First-principles data

(010) AsRhTe surface (space group Pca21, orthorhombic), 12.3 Å film by HSEsol → ionization energy 5.3 eV
Li3LaAs2 (lithium lanthanum arsenide) (space group P-3m1, trigonal), (10-10) face, 7.5 Å film by PBEsol → ionization energy 3.7 eV
(11-20) Br2Li4NNa surface (space group R-3m, rhombohedral), 5.7 Å film by PBEsol → ionization energy 3.4 eV
KBiTe2 (potassium bismuth telluride) (space group R-3m, rhombohedral), (11-20) face, 6.8 Å film by HSE12 → ionization energy 4.7 eV
Ba2PdPH (space group P21/m), (010) surface, 8.8 Å film by AM05 → ionization energy 2.2 eV
HgSb2 (mercury antimonide) (space group I41/amd, tetragonal), (110) face, 8.2 Å film by rMS-RPBEl → ionization energy 4.2 eV
Ba2MgAl2As4 (barium magnesium aluminum arsenide) (space group C2/m, monoclinic), (010) face, 8.1 Å film by PBEsol → ionization energy 3.3 eV
In2S3 (indium sulfide) (space group Pbam, orthorhombic), 2D sheet, 2 layers by HISS → ionization energy 7.2 eV
CsLiCdO2 (cesium lithium cadmium oxide) (space group P-1, triclinic), (010) face, 11.2 Å film by r²SCAN → ionization energy 3.7 eV
BaSrSi (barium strontium silicide) (space group F-43m, cubic), (110) face, 10.9 Å film by N12-SX → ionization energy 2.5 eV
(100) Al2AsInP2 surface (space group I-4m2, tetragonal), 6.0 Å film by PBEsol → ionization energy 5.4 eV
Ga2Ti2O7 (space group P21/c), (010) surface, 4.9 Å film by GAM → ionization energy 6.9 eV
SrN6 (strontium nitride) (space group Fddd, orthorhombic), (010) face, 14.4 Å film by MGGAC → ionization energy 6.0 eV
Sn2Si5C (space group Cm), (010) surface, 3.9 Å film by PBEsol → ionization energy 4.7 eV
MgCd5Te6 (space group Cm), (010) surface, 6.9 Å film by r²SCAN → ionization energy 5.7 eV
SrAgBiSe3 (strontium silver bismuth selenide) (space group P21/m, monoclinic), (010) face, 4.2 Å film by PBEsol → ionization energy 5.1 eV
Cd3HgSe4 (space group Pmn21), (110) surface, 11.3 Å film by HISS → ionization energy 6.5 eV
CsSnSb (cesium tin antimonide) (space group P63mc, hexagonal), (11-20) face, 9.0 Å film by WC → ionization energy 3.0 eV
ScGa2AlO6 (scandium gallium aluminum oxide) (space group C2/c, monoclinic), (001) face, 5.2 Å film by HSE06 → ionization energy 8.1 eV
Ba5Bi2O2 (barium bismuth oxide) (space group C2/m, monoclinic), (010) face, 5.5 Å film by r²SCAN+D3(BJ)-ATM → ionization energy 2.0 eV
Cs2PaF7 (cesium protactinium fluoride) (space group C2/c, monoclinic), (001) face, 3.5 Å film by r²SCAN → ionization energy 7.9 eV
(010) O3SiSr surface (space group Pna21, orthorhombic), 16.9 Å film by r²SCAN → ionization energy 5.7 eV
(100) ordered In0.75Ga0.25P surface (space group I-42m, tetragonal), 11.5 Å film by LDA → ionization energy 5.4 eV
(100) Pb3SeSn2Te4 surface (space group Imm2, orthorhombic), 8.9 Å film by HSE06 → ionization energy 4.7 eV
(11-20) BeCdSSe surface (space group P3m1, trigonal), 5.7 Å film by mTASK → ionization energy 5.9 eV
Sb2OSSe (space group C2/m), sheet, 1 layer by HSE06+D3 → ionization energy 5.6 eV
KCdAs (potassium cadmium arsenide) (space group P4/nmm, tetragonal), (100) face, 6.8 Å film by HSE06 → ionization energy 3.7 eV
Al2PSb (space group R3m), (11-20) surface, 10.3 Å film by BEEF-vdW → ionization energy 5.2 eV
CaSn2Te3 (calcium tin telluride) (space group P-3m1, trigonal), (11-20) face, 11.1 Å film by r²SCAN → ionization energy 4.3 eV
Ge9C, (010) film, about 8 Å thick, with Sn for the outermost Ge by r²SCAN (remark: doubtful: this method may have relaxed the cell to another structure than the given one) → ionization energy 4.6 eV
(010) Br2CaH2O2Pb surface (space group Cm, monoclinic), 7.8 Å film by r²SCAN → ionization energy 6.2 eV
(100) ordered Hg0.8Zn0.2S surface (space group I-4m2, tetragonal), 8.1 Å film by PBEsol → ionization energy 5.5 eV